Simulation summary

- a Ge dangling bond (backed by three Ge) with added Cl near the interface of HfO2 on Ge(001), 0.6 Å into the Ge from interface 2, the lower (001) face of Ge against HfO2: HSE (remark: one site in one model; the site was built around H, so may be tight; a lower structure may be missing; the passivant also bonds to other atoms; includes a wider rearrangement of the stack; not checked against measurements) binding energy (positive if bound) relative to a free Cl atom (charge 0 before and after) 3.57 eV, binding energy (positive if bound) relative to a free Cl atom (Fermi level at the VBM of Ge) 3.53 eV, binding energy (positive if bound) relative to a free Cl atom (Fermi level at mid-gap of Ge) 3.20 eV, binding energy (positive if bound) relative to a free Cl atom (Fermi level at the CBM of Ge) 2.86 eV
- gas-phase dissociative electron attachment e⁻ + Hf(NMe2)(OH)3 → Hf(NMe2)(OH)2⁻ + OH: r²SCAN-D4//ωB97X-D3(BJ) (remark: not checked against measurements) thermochemical threshold energy at 0 K 5.21 eV
- melt-quenched amorphous InGaZnO₄ (quench rate 3 K/ps), O atom (bonded to 1 In, 1 Ga and 1 Zn at 1.84 to 2.12 Å), sample 7, generated by quenching, no defect introduced: HSE06 on r²SCAN geometries (remark: such values missed their lab check; a learned potential made the glass; the sign means little, as η is near 1) quadrupole coupling C_Q of ¹⁷O -3.74 MHz
- CN(ads) on C-precovered Ir(111) with an C areal density of 3.9 × 10^14 cm⁻², in-plane cell area 1.03 nm²: rev-vdW-DF2 (remark: this method missed its lab check on clean surfaces; the search may have missed a lower arrangement of the layer) formation energy (against CH4(g), NH3(g) and H2(g)) 2.71 eV, change in adsorption energy from the clean surface (positive if weaker) 0.31 eV
- single Al atom on suspended single-layer 1H-MoS₂ with one V_S in the top face: RPBE on r²SCAN+rVV10 geometries (remark: not checked against measurements; assumes that the spin changes freely) barrier to pass through the sheet from where it lands (from above) 4.21 eV, barrier to pass through the sheet from where it lands (from below) 3.89 eV
- SiCl(CH₃)₂(a) → Si(CH₃)₂(a) + Cl(a) on the Cu(111) facet: rev-vdW-DF2 (remark: this method missed its lab check) activation barrier from the adsorbed reactant 0.28 eV
- bare Ru(0001), etch step CF4(g) → CF3 (on 1 Ru) + F (on 3 Ru) (CF4 breaking its C-F bond), 1.01 nm² cell: transition-state theory on RPBE//r²SCAN+rVV10 (remark: not checked against measurements) log10 of the rate of crossing the barrier in s⁻¹ (from the gas at 1 Torr, per free site, 25 °C) -27.7, log10 of the rate of crossing the barrier in s⁻¹ (from the gas at 1 Torr, per free site, 250 °C) -14.0, log10 of the rate of crossing the barrier in s⁻¹ (from the gas at 1 Torr, per free site, 600 °C) -6.4
- gas-phase dissociation CH2NHMe → CH3NHCH + H, parent molecule: methylaminomethyl radical: ωB97M-V//ωB97X-D3(BJ) (remark: not checked against measurements) bond dissociation energy at 0 K 2.96 eV
- clean TiN (100) facet, reaction Hhfac → hfac* + H* (by O-H scission, with the H going to the surface's N; Hhfac = hexafluoroacetylacetone (enol)), A = 1.16 nm² per cell: r²SCAN+rVV10 H-N distance at the transition state (a bond that the reaction forms) 1.27 Å, O-H distance at the transition state (a bond that the reaction breaks) 1.22 Å, lower bound on the transition state's imaginary frequency 1076 cm-1, zero-point correction to the transition-state energy (relative to the separated reactants) -0.16 eV
- bixbyite indium(III) oxide in Ia3̄, No. 206, C2 site of the In sublattice: HSE distance from In to O (the 2 nearest O) 2.13 Å, stretching force constant between In and O (the 2 nearest O) 5.9 eV/Å², distance from In to O (the 3rd to 4th nearest O) 2.21 Å, stretching force constant between In and O (the 3rd to 4th nearest O) 3.4 eV/Å², distance from In to O (the 5th to 6th nearest O) 2.22 Å, stretching force constant between In and O (the 5th to 6th nearest O) 3.3 eV/Å²
- TaN in P-6m2, Cu migration by the vacancy mechanism, on Ta's site, paired with a vacancy of Ta: optB86b-vdW on r²SCAN geometries (remark: not checked against measurements; activation energies built on it missed their lab check) migration barrier (within the (001) plane) 3.05 eV, upper bound on the migration barrier (in all three dimensions) 4.34 eV, top of the highest hop in which the guest moves (above the lowest guest-vacancy pair) 1.06 eV
- a free-standing (111) film of 5 cation layers cut from polar orthorhombic (Pca21) HfO2, polar axis c, with 1 × (NH2⁻ added on the positive face and H⁺ added on the negative face) per 45 Å² cell: r²SCAN+rVV10 (remark: not checked against measurements) mean bond length of OH bound to 2 cations (at the polarization's negative face) 2.19 Å, mean Bader charge of OH bound to 2 cations (at the polarization's negative face) -0.70 e
- AlH₂I* on Mo(110): detailed balance with unit sticking on RPBE//rev-vdW-DF2 (remark: the same calculation in rev-vdW-DF2 missed its lab check on binding energies; a bond is so stretched that an adsorbate may be little more than its pieces) log10 of the desorption rate constant in s⁻¹ (200 °C) -12.6, log10 of the desorption rate constant in s⁻¹ (300 °C) -7.6, log10 of the desorption rate constant in s⁻¹ (400 °C) -4.0
- NO* → N* + O* on Ni/Si-terminated NiSi(111): r²SCAN+rVV10//rev-vdW-DF2 (remark: the same calculation in rev-vdW-DF2 missed its lab check) activation barrier from the adsorbed reactant 0.22 eV
- amorphous SiO2 with 4.1 OH per nm², reaction [C4H9O3P]H* + MoO2Cl2 → [C4H9O3P]MoO2Cl* + HCl at a full inhibitor layer of butylphosphonic acid (bound by BuPO3H2 + OH* → PC4H10O3* + H2O; 3.4 per nm²), 1.45 nm² cell: rev-vdW-DF2//r²SCAN+rVV10 (remark: not checked against measurements; one patch of a glass that a learned potential made; the slab has a lower form) transition-state energy (relative to the separated reactants) -0.17 eV, activation barrier (from the adsorbed state) 0.49 eV
- a-InGaO (In:Ga = 1:2), O atom (bonded to 2 In and 2 Ga; 2.61 Å from the defect) at interstitial H (charge -1; as H on metal; nearest metals Ga at 1.8 Å, In at 1.9 Å, In at 2.7 Å, Ga at 2.9 Å and Ga at 3.4 Å): r²SCAN (remark: such values missed their lab check; a learned potential made the glass; usually not the lowest form at this charge) quadrupole coupling C_Q of ¹⁷O -2.09 MHz, field-gradient asymmetry η 0.63
- gas-phase reaction RuO4 + Si(CH3)(OSiH3)3 → RuO3(OSi(OSiH3)3)(CH3), second reactant: a molecular model of a methyl; surface modeled: a low-k organosilicate: ωB97X-D3(BJ) Hirshfeld charge on the Ru in the first reactant 1.07 e, Si-C distance (reacting bond in the second reactant) 1.84 Å, Si-C Mayer bond order (reacting bond in the second reactant) 1.22, Hirshfeld charge on the Si at the reaction site in the second reactant 0.57 e
- gas-phase dissociation In(OMe)3 → In(OMe)2 + OCH3: r²SCAN-D4//ωB97X-D3(BJ) (remark: not checked against measurements) bond dissociation energy at 0 K 2.50 eV
- dissociation step Al(N(CH₃)₂)F_ads → Al(N(CH₃)₂)_ads + F_ads at the Al/Rh-terminated (110) face of RhAl: r²SCAN+rVV10//rev-vdW-DF2 (remark: the same calculation in rev-vdW-DF2 missed its lab check) activation barrier from the adsorbed reactant 1.23 eV
- H₂ dissociation (H₂* → 2 H*) on Rh(111) with 2.5 preadsorbed acac ligands per nm², 1.57 nm² cell, acac: acetylacetonate: optB88-vdW//rev-vdW-DF2 (remark: the same calculation in rev-vdW-DF2 missed its lab check on clean surfaces' barriers) activation barrier from the adsorbed reactant 0.08 eV, reverse activation barrier from the separately adsorbed products 0.19 eV, energy of the transition state relative to the gas-phase reactant -0.21 eV
- an isolated pair of neutral Ti and Ni atoms, lowest electronic state found, relative to the separate atoms: scalar-relativistic MP2 (remark: not checked against measurements) interaction energy (0.5 Å apart) 1086.5 eV, interaction energy (0.6 Å apart) 550.5 eV, interaction energy (0.7 Å apart) 297.8 eV, interaction energy (0.8 Å apart) 170.6 eV, interaction energy (0.9 Å apart) 100.5 eV, interaction energy (1 Å apart) 58.66 eV
- wurtzite AlN in P63mc, Si on Al's site, net spin 1 μB at charge 0 and 0 μB at charge -1: r²SCAN (remark: one charge is never the lowest (negative U); this method missed its lab check) transition level above valence band (0/-1) 4.87 eV, transition level below conduction band (0/-1) 0.04 eV
- single Cu atom adsorbed on a suspended h-BN monolayer: rev-vdW-DF2 (remark: such values missed their lab check) transition level above valence band (+1/0) 0.40 eV, transition level relative to the vacuum level (+1/0) -5.57 eV, transition level above valence band (0/-1) 3.49 eV, transition level relative to the vacuum level (0/-1) -2.49 eV
- rutile SnO2 in P42/mnm, P on O's site: r²SCAN with HSE06 band edges (remark: a further charge may be stable; this method missed its lab check) lowest stable charge 0.00 e
- the gas-phase silylation InCp + SiH4 → In(SiH3) + CpH: ωB97X-D3(BJ) In-C distance (reacting bond in the first reactant) 2.59 Å, In-C Mayer bond order (reacting bond in the first reactant) 1.35, Hirshfeld charge on the In in the first reactant 0.23 e, H-Si distance (reacting bond in the second reactant) 1.48 Å, H-Si Mayer bond order (reacting bond in the second reactant) 0.96
- gas-phase reaction Rh(iPr-amd)(chd) + H2 → RhH(chd) + HiPr-amd, chd: 1,3-cyclohexadiene, iPr-amd: N,N'-diisopropylacetamidinato: transition-state theory on r²SCAN-D4//PBE0-D3(BJ) (remark: not checked against measurements; the saddle lies below the separated products; oxidative addition wasn't searched) log10 of the rate per molecule in s⁻¹ under 100 Pa of the co-reactant (200 °C) -5.8, log10 of the rate per molecule in s⁻¹ under 100 Pa of the co-reactant (300 °C) -2.8, log10 of the rate per molecule in s⁻¹ under 100 Pa of the co-reactant (400 °C) -0.7
- amorphous indium gallium zinc oxide with an atomic ratio of In:Ga:Zn = 1:3:2, O atom (bonded to 1 In and 2 Ga; 2.85 Å from the defect) at an O vacancy holding two H (charge 0; as two H on metals; the missing O was bonded to 2 In and 1 Ga; nearest metals In at 1.8 Å, Ga at 1.8 Å, In at 2.3 Å, Ga at 3.1 Å and Ga at 3.2 Å): r²SCAN (remark: not checked against measurements; a learned potential made the glass; with the core hole its sign may differ) initial-state O 1s binding-energy shift (relative to its element's mean in the defect-free film) 0.31 eV, initial-state O 1s binding-energy shift (relative to the same atom without the defect) -0.08 eV
- product complex of the gas-phase reaction HfCp2Cl2 + SiH(NH2)3 → HfHCpCl2 + Si(NH2)3(cyclo[CHCHCHCHCH]), singlet; second reactant: a molecular model of a hydride on nitride; surface modeled: silicon nitride: PBE0-D3(BJ)//ωB97X-D3(BJ) (remark: not checked against measurements) enthalpy at 298 K relative to the separated reactants 58.4 kJ/mol
- monoclinic (P21/c) ZrO2 with N on 3.12% of the anion sites and compensating vacancies on 1.56% of the O sites, clamped to the polar phase's (001) plane at +2% biaxial strain, in its own lowest orientation, Zr32O61N2 cell: r²SCAN+rVV10 volume per cation site 35.30 Å³, mean in-plane stress (positive if tensile) 0.0 GPa
- O₂ on H-terminated Si₀.₅Ge₀.₅(100)-(2×1), with one H per dimer atom, non-dissociative adsorption, θ = 0.82 nm⁻²: RPBE-D3//r²SCAN+rVV10 (remark: not checked against measurements; one random arrangement of the alloy; at best metastable, as a reacted form is lower in r2SCAN+rVV10; a bond of the surface opens) adsorption energy (negative if bound) 0.01 eV
- the gas-phase dissociative electron attachment e⁻ + WH2F2 → WH2F⁻ + F: ωB97M-V//ωB97X-D3(BJ) (remark: not checked against measurements; a ground state's spin is unsure) thermochemical threshold energy at 0 K 4.83 eV
- silicon in Fd3̄m, No. 227, ordered alloy formed by replacing 1 out of every 8 Si atoms with As, neutral Si₇As supercell, space group P4̄3m: RPBE mean lattice constant a (of the host's cell) 5.522 Å